diamond cubic silicon, F–Pt complex (Fᵢ–Pt_Si), total spin moment of 1 μB in the 0 charge state and 0 μB in the -1 charge state, with a metastable structure in the -1 charge state by DD-r2SCAN (remark: such values missed their lab check) -> 0 K emission peak width (FWHM) for capture of a VBM hole by the -1 charge state 0.12 eV
m-hafnium oxide, vacancy–vacancy complex (V_O–V_O), O sites: CN = 4 to Hf, d_avg = 2.20 Å, and CN = 4 to Hf, d_avg = 2.20 Å, M = 1 μB (q = -1), 0 μB (q = -2) by hybrid DFT (HSE06) (remark: the spin is unsure; the host also self-traps holes; such values missed their lab check) -> 0 K emission peak width (FWHM) for capture of a VBM hole by the -2 charge state 0.43 eV
4H-silicon carbide (space group P6₃mc), H–C complex (Hᵢ–Cᵢ), total spin moment of 1 μB in the 0 charge state and 0 μB in the -1 charge state, with a metastable structure in the -1 charge state by DFT (r2SCAN) (remark: such values missed their lab check) -> 0 K emission peak width (FWHM) for capture of a VBM hole by the -1 charge state 0.40 eV